1. V<sub>3</sub>Re<sub>4</sub>Al (I4/mmm, #139): r2SCAN meta-GGA atomic volume 14 Å3/atom
2. ZnGaAlSiN<sub>4</sub> (Pc, #7): HSE06 hybrid DFT magnetization M 0.0 Bohr magnetons per atom
3. beta-ytterbium borate: r2SCAN meta-GGA (remark: the magnetic order is undecided) highest magnetic moment on any atom 0.93 μB, saturation magnetization 0.20 T, min(E<sub>non</sub>-FM) − E<sub>FM</sub> 0.0 meV per magnetic atom
4. Mg<sub>15</sub>ZnS<sub>16</sub> (P-42m, #111): r2SCAN meta-GGA atomic volume 22 Å3/atom
5. Y<sub>5</sub>Pd<sub>2</sub>Cu<sub>2</sub> (I4/mmm, #139): r2SCAN meta-GGA formation energy -0.5 eV per atom
6. scheelite-type SrMoO4 (I41/a): r²SCAN+U magnetization M 0.0 Bohr magnetons per atom
7. YAH (yttrium orthoaluminate): r2SCAN meta-GGA magnetization M 0.0 Bohr magnetons per atom
8. CoAsP (P2<sub>1</sub>/c, #14): r2SCAN meta-GGA magnetization M 0.0 Bohr magnetons per atom
9. CdZn<sub>2</sub>As<sub>2</sub> (P4<sub>2</sub>/nmc, #137): r2SCAN meta-GGA theoretical density 5.89 g/cm^3, energy above the convex hull of competing phases 4 meV per atom, cohesive energy (E<sub>coh</sub>) 2.15 eV per atom
10. W<sub>9</sub>TeO<sub>30</sub> (P2<sub>1</sub>/m, #11), spin polarization neglected: HSE06 hybrid DFT calculated electronic band gap 2.2 eV
11. BaMg2ZnGa2Ge2O10F2 (C2): HSE06 hybrid DFT magnetization M 0.0 Bohr magnetons per atom
12. LiCuCdSiSe4 (I-4): HSEsol calculated lowest direct bandgap 2.43 eV, calculated band gap including spin-orbit coupling 2.35 eV, theoretical density 4.79 g/cm^3, energy above the convex hull of competing phases 3 meV per atom
13. Fe<sub>2</sub>VSi (P4<sub>2</sub>/mmc, #131), neutral missing Fe atom, Fe-rich conditions: r2SCAN meta-GGA energy of formation 2.0 eV
14. Hf<sub>4</sub>N<sub>5</sub> (I4/m, #87), (310) surface: r2SCAN meta-GGA E<sub>vac</sub> − E<sub>F</sub> 2.6 eV
15. Gd<sub>8</sub>Lu<sub>4</sub>Al<sub>17</sub>Si<sub>3</sub>O<sub>45</sub>N<sub>3</sub> (P1, #1), site: Gd1: PBEsol, at the ground state's structure estimated E<sub>C</sub> − E_5d(Ce³⁺) 0.51 eV
16. Co<sub>5</sub>NiGeSi (P2<sub>1</sub>/m, #11): r2SCAN meta-GGA theoretical density 8.54 g/cm^3, energy above the convex hull of competing phases 59 meV per atom, cohesive energy (E<sub>coh</sub>) 4.73 eV per atom, total DOS at the Fermi energy 0.64 per eV per atom
17. Y<sub>2</sub>HfS<sub>5</sub> (Pnma, #62): r2SCAN meta-GGA ion-clamped dielectric constant (r²SCAN) 7.99
18. Mo<sub>5</sub>ReAsTe<sub>7</sub> (P-1, #2): r2SCAN meta-GGA magnetization M 0.0 Bohr magnetons per atom
19. delafossite LaCuO2 (R-3m): r2SCAN meta-GGA hole self-trapping energy 0.42 eV, self-trapped hole level depth 1.02 eV
20. InGaF<sub>6</sub> (R-3, #148): r²SCAN+rVV10 shear elastic modulus 35 GPa, elastic modulus 82 GPa
21. mercuric chromate (HgCrO<sub>4</sub>) (Pmn2<sub>1</sub>, #31): HSE06 hybrid DFT calculated electronic band gap 3.5 eV
22. Mg<sub>23</sub>OsMo<sub>8</sub>O<sub>48</sub> (P1, #1): HSE06 hybrid DFT magnetization M 0.0 Bohr magnetons per atom
23. Zr13Hg6N8 (P-3m1): DFT (PBEsol) theoretical density 9.69 g/cm^3, energy above the convex hull of competing phases 19 meV per atom, total DOS at the Fermi energy 0.35 per eV per atom
24. CaMgS<sub>2</sub> (Pmmn, #59): r2SCAN meta-GGA theoretical density 2.62 g/cm^3, energy above the convex hull of competing phases 35 meV per atom, cohesive energy (E<sub>coh</sub>) 4.46 eV per atom
25. Ba<sub>2</sub>SrCaU<sub>4</sub>Pt<sub>8</sub> (Cmm2, #35): r2SCAN meta-GGA magnetization M 0.0 Bohr magnetons per atom
26. wakefieldite (yttrium orthovanadate), H in an interstitial position: the study of a defect in HSE06 (with r²SCAN+rVV10's lattice and size correction) HSE06 donor ionisation energy of interstitial hydrogen (level below E<sub>C</sub>) 1.41 eV, deepest defect energy level above the VBM or below the CBM, whichever is closer (DFT-HSE06) 1.41 eV, H⁺ interstitial formation energy at the valence band edge with respect to gas-phase H<sub>2</sub> (HSE06 hybrid functional) -2.20 eV
27. BaSiH<sub>4</sub> (Pnma, #62): G0W0 with spin-orbit coupling calculated electronic band gap 3.1 eV
28. Sc<sub>6</sub>Ti<sub>20</sub>WC<sub>26</sub> (R-3m, #166), (01-12) surface: r2SCAN meta-GGA surface energy per unit area 1.6 J m⁻²
29. 33R-silicon carbide: r2SCAN meta-GGA average electron effective mass 0.54 m₀ [lab value: SiC (phase not stated): electron mass 0.6 m_e (mean value)]
30. Ba6Ti4Nb4O19 (Amm2): r2SCAN meta-GGA formation energy -3.1 eV per atom
31. Li<sub>2</sub>CoN (P6/mmm, #191): r2SCAN meta-GGA magnetization M 0.0 Bohr magnetons per atom
32. MnFe6Co (R-3m): r2SCAN meta-GGA atomic volume 12 Å3/atom